First-principles data

r2SCAN meta-GGA predicts that Mg$_{2}$Cd$_{4}$SeS$_{3}$Te$_{2}$ [P1] has a VRH shear modulus G of 16.21 GPa, a polycrystalline Young's modulus (Hill) of 43.92 GPa, a highest Gamma-point phonon wavenumber of the calculated cell of 338.5 cm⁻¹, an energy of mixing ΔE$_{mix}$ (reference states: MgCd$_{2}$S$_{2}$Te and MgCd$_{2}$Se$_{2}$Te, both in space group Imm2) of 1.399 meV atom⁻¹, a Poisson's ratio ν$_{H}$ in the Hill approximation of 0.355 and an aggregate compressional wave velocity V$_{P}$ of 3.974 km s⁻¹.
PET-MAD-S 1.6 (machine-learned potential) gives BaSrAuAs [F-43m] a VRH shear modulus G of 23.05 GPa, a polycrystalline Young's modulus (Hill) of 58.40 GPa, a C11 of 91.23 GPa, a C12 of 16.96 GPa, a C44 of 16.58 GPa and a Poisson's ratio ν$_{H}$ in the Hill approximation of 0.267.
PET-OMat-S (machine-learned potential) predicts that Cu$_{3}$TaSeS$_{2}$Te [Cm] has a VRH shear modulus G of 23.40 GPa, a polycrystalline Young's modulus (Hill) of 57.76 GPa, a highest Gamma-point phonon wavenumber of the calculated cell of 394.0 cm⁻¹, an energy of mixing ΔE$_{mix}$ (reference states: Cu$_{3}$TaS$_{3}$Te and Cu$_{3}$TaSe$_{3}$Te, both in space group R3m) of -0.364 meV atom⁻¹, a Poisson's ratio ν$_{H}$ in the Hill approximation of 0.234 and an aggregate compressional wave velocity V$_{P}$ of 3.408 km s⁻¹.
PET-OMAD-S (machine-learned potential) gives Zr$_{3}$BC$_{3}$ [P4/mmm] a VRH shear modulus G of 119.6 GPa, a polycrystalline Young's modulus (Hill) of 297.1 GPa, a C11 of 360.9 GPa, a C12 of 134.6 GPa, a C13 of 55.19 GPa and a C33 of 523.3 GPa.
PET-MAD-S 1.6 (machine-learned potential) predicts that Rh$_{2}$ZnGe [P4/mmm] has a VRH shear modulus G of 67.30 GPa, a polycrystalline Young's modulus (Hill) of 178.1 GPa, a C11 of 240.9 GPa, a C12 of 134.8 GPa, a C13 of 130.6 GPa and a C33 of 239.0 GPa.
MACE-MPA-0 (machine-learned potential) gives Ba2LaPdO6 [No. 225] a VRH shear modulus G of 42.38 GPa, a polycrystalline Young's modulus (Hill) of 111.6 GPa, a C11 of 187.7 GPa, a C12 of 57.94 GPa, a C44 of 31.67 GPa and a Poisson's ratio ν$_{H}$ in the Hill approximation of 0.316.
DFT (PBEsol) gives Cd$_{2}$Sn$_{2}$AsP$_{3}$ [C2] a VRH shear modulus G of 28.52 GPa, a polycrystalline Young's modulus (Hill) of 74.21 GPa, a Poisson's ratio ν$_{H}$ in the Hill approximation of 0.301, an aggregate compressional wave velocity V$_{P}$ of 4.438 km s⁻¹ and a speed of sound (shear waves, polycrystal) of 2.369 km s⁻¹.
PET-OMat-S+D3(BJ) (machine-learned potential) gives Ca$_{6}$SnO$_{8}$ [Fm-3m] a VRH shear modulus G of 67.54 GPa, a polycrystalline Young's modulus (Hill) of 167.0 GPa, a C11 of 200.7 GPa, a C12 of 57.89 GPa, a C44 of 65.07 GPa and a Poisson's ratio ν$_{H}$ in the Hill approximation of 0.236.
MACE-MPA-0 (machine-learned potential) predicts that ScTaP [P4/nmm] has a VRH shear modulus G of 43.22 GPa, a polycrystalline Young's modulus (Hill) of 117.8 GPa, a C11 of 191.5 GPa, a C12 of 181.5 GPa, a C13 of 79.04 GPa and a C33 of 234.4 GPa.
rigid-ion Morse (force field) predicts that Sr$_{2}$ZrSnO$_{6}$ [C2/m] has a VRH shear modulus G of 76.48 GPa, a polycrystalline Young's modulus (Hill) of 197.2 GPa, a Poisson's ratio ν$_{H}$ in the Hill approximation of 0.289, an aggregate compressional wave velocity V$_{P}$ of 6.663 km s⁻¹, a speed of sound (shear waves, polycrystal) of 3.627 km s⁻¹ and a Debye temperature from elastic wave velocities of 502.9 K.
DFT (PBEsol) predicts that Ga$_{2}$Al$_{2}$Sb$_{3}$As [Pmm2] has a VRH shear modulus G of 31.12 GPa, a polycrystalline Young's modulus (Hill) of 78.82 GPa, a Poisson's ratio ν$_{H}$ in the Hill approximation of 0.267, a hardness (Vickers, empirical estimate) of 4.699 GPa and an aggregate compressional wave velocity V$_{P}$ of 4.510 km s⁻¹.
PET-OMat-S (machine-learned potential) predicts that NaLi$_{2}$BiCl$_{6}$ [R3] has a VRH shear modulus G of 8.61 GPa, a polycrystalline Young's modulus (Hill) of 22.23 GPa, a C11 of 35.10 GPa, a C12 of 14.16 GPa, a C13 of 8.60 GPa and a C33 of 28.45 GPa.
PET-OMat-S (machine-learned potential) gives TaNi [P4/nmm] a VRH shear modulus G of 69.41 GPa, a polycrystalline Young's modulus (Hill) of 187.0 GPa, a C11 of 260.0 GPa, a C12 of 218.7 GPa, a C13 of 138.7 GPa and a C33 of 322.4 GPa.
PET-MAD-S 1.6 (machine-learned potential) gives ZnCd$_{3}$SeTe$_{3}$ [Pmm2] a VRH shear modulus G of 15.55 GPa, a polycrystalline Young's modulus (Hill) of 41.52 GPa, a Poisson's ratio ν$_{H}$ in the Hill approximation of 0.335, an aggregate compressional wave velocity V$_{P}$ of 3.332 km s⁻¹, a speed of sound (shear waves, polycrystal) of 1.660 km s⁻¹ and a Debye temperature from elastic wave velocities of 175.1 K.
MACE-MPA-0 (machine-learned potential) predicts that VNb2CN2 [I4/mmm] has a VRH shear modulus G of 95.74 GPa, a polycrystalline Young's modulus (Hill) of 259.0 GPa, a C11 of 518.4 GPa, a C12 of 330.5 GPa, a C13 of 185.5 GPa and a C33 of 333.5 GPa.
SevenNet-l3i5+D3(BJ) (machine-learned potential) gives AgZn$_{2}$AlS$_{2}$O$_{2}$ [Fmm2] a VRH shear modulus G of 21.94 GPa, a polycrystalline Young's modulus (Hill) of 60.37 GPa, a highest Gamma-point phonon wavenumber of the calculated cell of 692.3 cm⁻¹, an energy of mixing ΔE$_{mix}$ (reference states: AgZn$_{2}$AlS$_{4}$ and AgZn$_{2}$AlO$_{4}$, both in space group I-42m) of 67.03 meV atom⁻¹, a Poisson's ratio ν$_{H}$ in the Hill approximation of 0.376 and an aggregate compressional wave velocity V$_{P}$ of 4.829 km s⁻¹.
PET-OMat-S (machine-learned potential) gives Ta$_{10}$AgAu [C2/m] a VRH shear modulus G of 56.44 GPa, a polycrystalline Young's modulus (Hill) of 153.9 GPa, a highest Gamma-point phonon wavenumber of the calculated cell of 176.9 cm⁻¹, an energy of mixing ΔE$_{mix}$ (reference states: Ta$_{5}$Au and Ta$_{5}$Ag, both in space group Cmmm) of -0.629 meV atom⁻¹, a Poisson's ratio ν$_{H}$ in the Hill approximation of 0.363 and an aggregate compressional wave velocity V$_{P}$ of 4.030 km s⁻¹.
PET-MAD-S 1.6 (machine-learned potential) predicts that Na$_{2}$ThSnS$_{4}$ [P2/m] has a VRH shear modulus G of 26.95 GPa, a polycrystalline Young's modulus (Hill) of 66.53 GPa, a Poisson's ratio ν$_{H}$ in the Hill approximation of 0.234, an aggregate compressional wave velocity V$_{P}$ of 4.173 km s⁻¹, a speed of sound (shear waves, polycrystal) of 2.459 km s⁻¹ and a Debye temperature from elastic wave velocities of 279.5 K.
MACE-MPA-0 (machine-learned potential) predicts that Hf$_{3}$InN [Pm-3m] has a VRH shear modulus G of 73.63 GPa, a polycrystalline Young's modulus (Hill) of 190.7 GPa, a C11 of 253.5 GPa, a C12 of 105.5 GPa, a C44 of 73.38 GPa and a Poisson's ratio ν$_{H}$ in the Hill approximation of 0.295.
PET-MAD-S 1.6 (machine-learned potential) gives Sr$_{2}$PbSiCl$_{2}$ [C2/c] a VRH shear modulus G of 11.75 GPa, a polycrystalline Young's modulus (Hill) of 30.90 GPa, a highest Gamma-point phonon wavenumber of the calculated cell of 337.2 cm⁻¹, a Poisson's ratio ν$_{H}$ in the Hill approximation of 0.315, an aggregate compressional wave velocity V$_{P}$ of 3.202 km s⁻¹ and a speed of sound (shear waves, polycrystal) of 1.663 km s⁻¹.
vdW-DF3-opt2 predicts that TaVPd$_{2}$Al$_{2}$ [P-4m2] has a VRH shear modulus G of 56.34 GPa, a polycrystalline Young's modulus (Hill) of 150.2 GPa, a C11 of 234.6 GPa, a C12 of 92.58 GPa, a C13 of 121.3 GPa and a C33 of 207.1 GPa.
MACE-MPA-0 (machine-learned potential) predicts that Ca$_{2}$Zn$_{3}$Si [R-3m] has a VRH shear modulus G of 35.27 GPa, a polycrystalline Young's modulus (Hill) of 89.00 GPa, a C11 of 115.8 GPa, a C12 of 40.23 GPa, a C13 of 40.40 GPa and a C33 of 90.06 GPa.
PET-OMAD-S (machine-learned potential) gives NbMo [Fd-3m] a VRH shear modulus G of 59.66 GPa, a polycrystalline Young's modulus (Hill) of 163.0 GPa, a C11 of 320.4 GPa, a C12 of 143.7 GPa, a C44 of 45.66 GPa and a Poisson's ratio ν$_{H}$ in the Hill approximation of 0.366.
PET-MAD-S 1.6+D3(BJ) (machine-learned potential) predicts that AlGaNP [P1] has a VRH shear modulus G of 67.73 GPa, a polycrystalline Young's modulus (Hill) of 170.9 GPa, a highest Gamma-point phonon wavenumber of the calculated cell of 694.9 cm⁻¹, a Poisson's ratio ν$_{H}$ in the Hill approximation of 0.261, a hardness (Vickers, empirical estimate) of 10.23 GPa and an aggregate compressional wave velocity V$_{P}$ of 7.302 km s⁻¹.
MACE-MPA-0 (machine-learned potential) predicts that Ti$_{2}$MoAu [Fm-3m] has a VRH shear modulus G of 52.38 GPa, a polycrystalline Young's modulus (Hill) of 144.0 GPa, a C11 of 244.7 GPa, a C12 of 164.8 GPa, a C44 of 62.79 GPa and a Poisson's ratio ν$_{H}$ in the Hill approximation of 0.375.
DFT (PBEsol) predicts that KLiTe [P-6m2] has a VRH shear modulus G of 12.29 GPa, a polycrystalline Young's modulus (Hill) of 30.42 GPa, a C11 of 47.39 GPa, a C12 of 15.57 GPa and a C13 of 6.25 GPa.
DFT (PBEsol) gives Ca$_{3}$NiAl$_{3}$Si$_{2}$ [P-62m] a VRH shear modulus G of 53.79 GPa, a polycrystalline Young's modulus (Hill) of 129.8 GPa, a C11 of 129.9 GPa, a C12 of 37.68 GPa, a C13 of 48.73 GPa and a C33 of 133.1 GPa.
PET-MAD-S 1.6 (machine-learned potential) gives CuAuZnGeTe$_{4}$ [I-4] a VRH shear modulus G of 18.50 GPa, a polycrystalline Young's modulus (Hill) of 49.69 GPa, a C11 of 67.11 GPa, a C12 of 45.43 GPa, a C13 of 45.39 GPa and a C33 of 68.59 GPa.
DFT (PBEsol) predicts that zircon lutetium vanadate has a VRH shear modulus G of 54.86 GPa, a polycrystalline Young's modulus (Hill) of 146.4 GPa, a C11 of 268.6 GPa, a C12 of 56.23 GPa, a C13 of 92.94 GPa and a C33 of 317.1 GPa.
PET-MAD-S 1.6 (machine-learned potential) gives CdHgSTe [Pmm2] a VRH shear modulus G of 14.87 GPa, a polycrystalline Young's modulus (Hill) of 40.37 GPa, a Poisson's ratio ν$_{H}$ in the Hill approximation of 0.357, an aggregate compressional wave velocity V$_{P}$ of 3.209 km s⁻¹, a speed of sound (shear waves, polycrystal) of 1.513 km s⁻¹ and a Debye temperature from elastic wave velocities of 162.8 K.
PET-OMat-S+D3(BJ) (machine-learned potential) predicts that Cd3Mg2SeTe4 [I-4m2] has a VRH shear modulus G of 12.74 GPa, a polycrystalline Young's modulus (Hill) of 34.61 GPa, a C11 of 61.89 GPa, a C12 of 25.88 GPa, a C13 of 35.71 GPa and a C33 of 47.68 GPa.
r2SCAN meta-GGA gives Ba$_{2}$YSbO$_{6}$ [R-3] a VRH shear modulus G of 85.43 GPa, a polycrystalline Young's modulus (Hill) of 214.2 GPa, a C11 of 254.4 GPa, a C12 of 87.23 GPa and a C13 of 93.80 GPa.